Crystal  Space group  Case  Method  Remark  Harmonic mean of the directional hole effective masses [m_e]
CaMgP$_4$Sn$_2$  I$\bar{4}$  -  r²SCAN  -  0.432
C$_{16}$H$_{24}$B$_2$P$_2$  P$\bar{1}$  P = 0.5 GPa  HISS  doubtful  2.072